Calculated properties

Compound	Symmetry	Method	α_c (300 K, MLIP) [×10⁻⁶ K⁻¹]
BaCd4As12	Im-3	a learned potential, quasi-harmonic to first order, on a structure that the potential relaxed and DFT didn't	12.6
Fe2MoB	No. 63	a learned potential, quasi-harmonic to first order, on a structure that the potential relaxed and DFT didn't	6.3